Calculated properties

Task: estimate the r²SCAN result for an Al atom (bonded to 1 O at 1.84 Å and 8 Ti at 2.67 to 3.21 Å; bonded to the added O; 4.1 Å into the electrode from the electrode's outer plane) at interstitial O (4.0 Å into the electrode from the electrode's outer plane) in a stack of amorphous HfO2 between Ti3AlC(001) electrodes (remark: one small model of the interface; the stack's own moments are left out).
Answer: Bader charge of Al (ground state) -0.48 e